r2SCAN+rVV10 gives Cl₆CsCuPu (space group C2, #5) a μ_Cu of -0.40 Bohr magnetons and a μ_Pu of 4.33 Bohr magnetons.
r²SCAN gives CoIrMnNb (space group Pmmm, #47) a μ_Mn of 3.78 Bohr magnetons, a μ_Co of 1.71 Bohr magnetons and a μ_Ir of 0.39 Bohr magnetons.
r²SCAN predicts that C₂CsEuO₆ (space group C2/c, #15) has a μ_Eu of 6.05 Bohr magnetons.
r²SCAN predicts that Fe₅Pd (space group Cmmm, #65) has a μ_Pd of 0.49 Bohr magnetons.